| compound | space group | case | method | remark | result | measured |
|---|---|---|---|---|---|---|
| alpha-rhombohedral boron | - | at 10 GPa | HSE06@PBE | - | calculated min. direct gap 2.065 eV | B (amorphous): smallest direct gap = 1.38 eV (film, from spectral dependence of imaginary permittivity, optical constants) |
| sodium hexafluoroantimonate (NaSbF6) | Fm-3m | at 2.5 GPa | DFT (PBEsol) | without LO-TO splitting | highest phonon wavenumber at q = 0 (without LO–TO splitting) 679 cm^-1 | - |